DFT (r2SCAN) run on YMnGe (Pnma) finished: computed E_gap = 0.00 eV
DFT (r2SCAN) run on rhombohedral LiC₃O₃N₃H₃Cl (#160) finished: computed E_gap = 5.33 eV
r2SCAN+rVV10 run on CuPt-ordered InGaP2 (R3m) finished: computed E_gap = 1.11 eV; vs experiment: band gap = 1.8 eV (spontaneously ordered sample, approximate value)
hybrid DFT (HSE06) run on cubic sodium oxide (#225) finished: computed E_gap = 3.50 eV
hybrid DFT (HSE06) run on trigonal SrCa₂P₂ (#164) finished: computed E_gap = 2.32 eV
hybrid DFT (HSE06) run on orthoferrite TbFeO₃ (remark: 4f levels left out) finished: computed E_gap = 3.61 eV
hybrid DFT (HSE06) run on rhombohedral RbScS₂ (#166) finished: computed E_gap = 2.80 eV
DFT (r2SCAN) run on cubic Cs₂B₆H₆ (#225) finished: computed E_gap = 4.57 eV
hybrid DFT (HSE06) run on InAsTe3 (R3m) (remark: without spin-orbit coupling) finished: computed E_gap = 0.17 eV
GW (G0W0 from r2SCAN) run on cubic Sc2O3 (Ia-3) finished: computed E_gap = 6.48 eV; vs experiment: band gap = 6.0 eV (cubic)
hybrid DFT (HSE06) run on K2Ca3Si3O10 (P-1) finished: computed E_gap = 5.83 eV
hybrid DFT (HSE06) run on orthorhombic KAgSe₂ (#47) finished: computed E_gap = 0.00 eV
hybrid DFT (HSE06) run on MgAlO(PO4) (P21/c) finished: computed E_gap = 7.06 eV
hybrid DFT (HSE06) run on trigonal Hf₂(CN₂)N₂ (#164) finished: computed E_gap = 3.55 eV
DFT-PBEsol run on rhombohedral K₃Au₃Sb₂ (#166) finished: computed E_gap = 0.83 eV
hybrid DFT (HSE06) run on rhombohedral LaGaTe₂ (#166) finished: computed E_gap = 0.71 eV
hybrid DFT (HSE06) run on scheelite-type calcium selenate finished: computed E_gap = 5.82 eV
hybrid DFT (HSE06) run on rhombohedral Ge₂Se₃ (#166) finished: computed E_gap = 0.00 eV; vs experiment: Ge2Se3 (amorphous): optical gap = 1.8 eV
r2SCAN+U run on rhombohedral La₃MoO₆ (#148) finished: computed E_gap = 2.95 eV
DD-r2SCANH with spin-orbit coupling run on LaGaO3 (Pm-3m) finished: computed E_gap = 5.51 eV; vs experiment: LaGaO3 (orthorhombic perovskite, Pnma): band gap = 4.4 eV
DFT (r2SCAN) run on fluorite-type cobalt disilicide (#225) finished: computed E_gap = 0.00 eV
hybrid DFT (HSE06) run on orthorhombic YMoO₃ (#62) finished: computed E_gap = 2.67 eV
hybrid DFT (HSE06) run on monoclinic In₂GeI₈ (#12) finished: computed E_gap = 2.28 eV
GW (G0W0 from HSE06) run on orthorhombic PbGa₄O₇ (#31) finished: computed E_gap = 5.76 eV